DFT results

Within ωB97X-D3(BJ), the gas-phase protolysis Al(CH3CH(CH3)O)(CH3)2 + HI → Al(CH3)2I + CH3CH(CH3)OH is found to have a distance between the Al and O atoms of the reacting bond in the first reactant of 1.70 angstrom, an Al-O Mayer BO (reacting bond, reactant 1) of 1.14, a Hirshfeld charge of Al in the first reactant of 0.61 e, a separation between the H and I atoms of the second reactant's reacting bond of 1.61 angstrom and a Mayer bond order in reactant 2 of the H–I bond involved in the reaction of 0.99.